{"compound": "tantalum titanium silicide (Ta5Ti3Si8)", "space_group": "Cm", "method": "LAK", "remark": "doubtful: it includes the strain energy of another functional's geometry", "energy of mixing from TiSi and TaSi in the Pnma structure [meV/atom]": -21.24}